Simulation summary

Compound	Space group	Case	Theory	Formation energy of interstitial H⁺ at the valence-band top, from H2 gas [eV]
Ba3HfO5	Amm2	interstitial H	r2SCAN, against HSE06's band edges	-1.87